GGA-PBEsol run on CrFe (P4/mmm, #123), 3/3 superlattice finished: electronic density of states near the Fermi level (within about 0.4 eV) = 0.917 states/eV per atom, electron spin polarization in an energy window around E_F = 6.27 %, highest spin moment of any atom = 2.411 Bohr magnetons, direction-averaged ω_p = 4.193 eV, ω_p (basal plane) = 4.365 eV, Drude plasma frequency for light polarized along c = 3.826 eV
SCAN run on Ba₂Sb (I4/mmm, #139) (remark: doubtful: it includes the strain energy of another functional's geometry) finished: formation energy from the elements = -1.0 eV atom⁻¹
GGA-PBEsol run on HfTiN (Pmn21) finished: electronic density of states near the Fermi level (within about 0.4 eV) = 0.504 states/eV per atom
mBJ run on Sc₂AlGaN₄ (P2/m, #10), 2/2 superlattice finished: calculated band gap E_g = 2.0 eV